First-principles data

[the study of a defect in HSE06 (with r2SCAN's lattice and size correction)] BeSc2GeS6 (space group P21/c), Sn on Sc's site: HSE06 depth of the Sn donor level below the CBM = 0.72 eV, defect acceptor ionization energy E_A − E_V calculated with HSE06 = 2.09 eV, deepest defect transition level measured from the nearer of the VBM and CBM (HSE06) = 0.72 eV
[the study of a defect in HSE06 (with r2SCAN's lattice and size correction)] YScWN4 (space group Pnma), substitutional tin on the scandium site (Sn_Sc): HSE06 depth of the Sn donor level below the CBM = 0.81 eV, defect acceptor ionization energy E_A − E_V calculated with HSE06 = 2.35 eV, deepest defect transition level measured from the nearer of the VBM and CBM (HSE06) = 0.81 eV